Formula & Symmetry & Case & Method & Remark & Result \\
\hline
GeO & - & freestanding sheet & DFT-r2SCAN & - & ionisation energy 6.06 eV \\
MgCu2SiSSe3 & Cm & - & SCAN+rVV10 & - & electron effective mass 0.18 m_e \\
VWGeSi₃ & P4mm & As substitutional on Ge (As_Ge), 1 in 4 & DFT (LDA) & - & N(E) within ~0.4 eV of EF 0.309 states/eV per atom \\
Ga₅NP₃As & R3m & (11-20) slab, 5.6 Å film & HISS & - & ionisation energy 6.00 eV \\
BeNi₂Si & P4/mmm & neutral Si monovacancy (VSi), 32-atom cell, from the pure elements & DFT-HSE06 & doubtful: it includes the strain energy of another functional's geometry & E_form 1.11 eV \\
Cd₂ZnSe₃ & Imm2 & (010) slab, 18.9 Å film & DFT-PBEsol & - & surface energy σ 0.35 J/m^2 \\
NbW & - & slab cut parallel to the (010) plane, about 11 Å thick ({100} on the underlying cubic axes) & DFT-HSE06 & - & N(E) within ~0.2 eV of EF 0.751 states/eV per atom \\
CuAlTe₂ & I-42d & Hf substitutional on Al (HfAl), 25% Hf & PBEsol+SOC & - & total spin moment ms of the cell 0.909 μ_B; maximum local spin moment 0.481 μ_B; largest absolute orbital contribution to an atom's magnetic moment 0.146 μ_B \\